half-Heusler TiPtGe was studied in r2SCAN, where its lowest optical phonon at the zone centre (negative if imaginary) equals 197.0 cm⁻¹, its mean electronic relative permittivity equals 17.45, its long-wavelength refractive index (mean over directions) equals 4.177 and its birefringence (extraordinary less ordinary index) equals 0.000.
Within r2SCAN, ordered Cs1.5K0.5AgP (Pm, No. 6) is found to have a lowest optical phonon at the zone centre (negative if imaginary) of 42.91 cm⁻¹.
Within HSE06, HgAl2Se2Te2 (C2, No. 5) is found to have a lowest optical phonon at the zone centre (negative if imaginary) of 38.16 cm⁻¹.
Within PBEsol, ordered FrMnBr0.5Cl2.5 (Amm2, No. 38) (+0.8% strain applied along the [100] axis) (remark: not the ground state) is found to have a lowest optical phonon at the zone centre (negative if imaginary) of 22.43 cm⁻¹.
Within PBEsol, Zr3Nb3Ir2 (Pmm2) is found to have a lowest optical phonon at the zone centre (negative if imaginary) of 107.3 cm⁻¹, an electron-phonon coupling constant λ of 0.512 and an electrons' mean free path at 300 K of 3.721 nm.
Within r2SCAN, W2Re (Cmmm) is found to have a lowest optical phonon at the zone centre (negative if imaginary) of 90.49 cm⁻¹.
TaVIr2O8 (Immm) (+1% biaxial strain in the (001) plane) was studied in PET-OMat-S (machine-learned potential), where its lowest optical phonon at the zone centre (negative if imaginary) equals 103.6 cm⁻¹.
Within PBEsol, B2 MnPd (Pm-3m, No. 221) (+2.4% equibiaxial strain in (001), other strain components zero) (remark: not the ground state) is found to have a lowest optical phonon at the zone centre (negative if imaginary) of 185.9 cm⁻¹.
Within HSE06+D3(BJ), PtSnTe3S (P3m1, No. 156) (+1% strain applied along the [11-20] axis) is found to have a lowest optical phonon at the zone centre (negative if imaginary) of 42.47 cm⁻¹.
WPd4 (I4/m, No. 87) was studied in PBEsol, where its lowest optical phonon at the zone centre (negative if imaginary) equals 128.8 cm⁻¹.
CdB2GeO6 (R-3) was studied in revPBE0, where its lowest optical phonon at the zone centre (negative if imaginary) equals 132.3 cm⁻¹.
Within r2SCAN+D3(BJ), monoclinic As2Se3 (P21/c, No. 14) (+2.25% (010) biaxial strain) is found to have a lowest optical phonon at the zone centre (negative if imaginary) of 19.37 cm⁻¹.